{"formula": "Mg2Sc", "sg": "P63/mmc", "case": "Al substituting for Mg, 25% Al", "xc": "r2SCAN meta-GGA", "a-axis length [Å]": 3.209, "c-axis lattice parameter [Å]": 15.10, "average bond length at the dopant site (12 nearest neighbors) [Å]": 3.082, "volume change per atom [%]": -5.267}